amorphous InGaZnO4 (cooled at 270 K/ps), 12 O atoms (those within 4 Å of the defect) at interstitial H (charge -1; as H on metal; nearest metals In at 1.8 Å, In at 1.9 Å, In at 2.6 Å, Zn at 3.2 Å and In at 3.6 Å) | r2SCAN meta-GGA (remark: not checked against measurements; a learned potential made the glass; usually not the lowest form at this charge; without the cell's charged background, about 0.2 eV higher per unit of positive charge) | mean initial-state O 1s binding-energy shift (relative to the same atoms without the defect) -0.06 eV